DFT results

Crystal, Space group, System, Theory, Result
LaLu(CN2)3, R3c, (11-20) surface plane, DFT-r2SCAN, surface energy 0.61 J/m^2
ordered Ta0.5Nb0.5N, P-6m2, (20-21) surface plane, DFT-r2SCAN, surface energy 2.51 J/m^2
cubic SrF2, Fm-3m, -, DFT-HSE06, calculated bandgap energy 9.02 eV
GaAsO4, C222_1, -, r2SCAN+rVV10, net magnetization 0.00 μB/atom
YReCoSi2, P4/nmm, -, DFT-r2SCAN, density ρ 8.22 g/cm^3; energy relative to competing phases 45 meV atom⁻¹; cohesive energy 5.78 eV/atom; N(EF) 0.45 per eV per atom
NiCoCrNbO6, R-3, -, r2SCAN+rVV10, density ρ 5.81 g/cm^3; energy relative to competing phases 41 meV atom⁻¹; cohesive energy 5.88 eV/atom
Pt8Al, Cmmm, (131) surface plane, DFT-r2SCAN, surface energy 1.90 J/m^2
MnTiN2, I41/amd, -, DFT-r2SCAN, net magnetization 0.93 μB/atom